sodium ferrite (P2/c) by DFT (PBEsol) -> ⟨d⟩ from the Fe site to its 4 NNs 2.000 Å